Simulation summary

| compound | case | theory | remark | C_Q (e²qQ/h) of ¹⁷O [MHz] | asymmetry η_Q of the quadrupole coupling tensor |
|---|---|---|---|---|---|
| InGaZnO4 (amorphous, low density, 5.24 g/cm³) | O atom (bonded to 2 In and 1 Zn; 3.99 Å from the defect) at an O vacancy holding two H (charge 0; as two H on metals; the missing O was bonded to 2 Ga and 1 Zn; nearest metals Ga at 1.7 Å, Ga at 1.9 Å, Zn at 3.4 Å, In at 3.9 Å and Ga at 4.1 Å) | r2SCAN meta-GGA | such values missed their lab check; a learned potential made the glass | 5.42 | 0.88 |